Task: estimate the DFT (PBEsol) result for InGa2BP3Sb (Amm2).
Answer: formation enthalpy -0.13 eV atom⁻¹

Task: estimate the optB88-vdW result for Ge3Sn3S2Se4 (P-3m1, trigonal) (remark: doubtful: it includes the strain energy of another functional's geometry).
Answer: formation enthalpy -0.41 eV atom⁻¹

Task: estimate the r2SCAN+rVV10 result for SnPb2O4 (P1, triclinic).
Answer: formation enthalpy -1.38 eV atom⁻¹

Q: What does MS0 give for Tl2SnZn2Te4 (C2/m, monoclinic) (remark: doubtful: it includes the strain energy of another functional's geometry)?
A: The formation enthalpy is -0.28 eV atom⁻¹.

Task: estimate the r2SCAN-L result for Zr2AlSb3 (P-4m2, tetragonal) (remark: doubtful: it includes the strain energy of another functional's geometry).
Answer: formation enthalpy -0.60 eV atom⁻¹

Q: What does r2SCAN meta-GGA give for ordered Hg0.8Cd0.2Se0.2Te0.8 (R3m, rhombohedral)?
A: The formation enthalpy is -0.27 eV atom⁻¹.

Task: estimate the rVV10 result for Rb2Mg2H4ClF (I4/mmm, tetragonal).
Answer: formation enthalpy -1.09 eV atom⁻¹

Task: estimate the DFT (PBEsol) result for CdMgZn2Te4 (I-4).
Answer: formation enthalpy -0.49 eV atom⁻¹

Task: estimate the PET-OMAD-S (machine-learned potential) result for ordered AlP0.6As0.4 (Imm2, orthorhombic).
Answer: formation enthalpy -0.51 eV atom⁻¹

Task: estimate the optB88-vdW result for HfNbTi2C4 (Cmmm, orthorhombic).
Answer: formation enthalpy -0.93 eV atom⁻¹

Q: What does r2SCAN meta-GGA give for Al4Ga2N3P3 (Cm, monoclinic) (remark: doubtful: it includes the strain energy of another functional's geometry)?
A: The formation enthalpy is -0.63 eV atom⁻¹.

Task: estimate the RPA@r2SCAN result for tetragonal PtO.
Answer: formation enthalpy -0.34 eV atom⁻¹
In experiments on it, the formation enthalpy is -71.2 kJ/mol, or -0.369 eV/atom (298 K).

Task: estimate the BEEF-vdW result for ordered Ga2.5Al0.5N2As (P3m1, trigonal).
Answer: formation enthalpy -0.19 eV atom⁻¹

Q: What does DFT-LDA give for beta-Ti3Au (Pm-3n)?
A: The formation enthalpy is -0.44 eV atom⁻¹.

Task: estimate the r2SCAN meta-GGA result for MnVFe10 (C2/m) (remark: doubtful).
Answer: formation enthalpy -0.01 eV atom⁻¹

Task: estimate the r2SCAN+D3(BJ) result for ordered Hf0.75Zr0.25Cl2 (R3m, rhombohedral).
Answer: formation enthalpy -1.90 eV atom⁻¹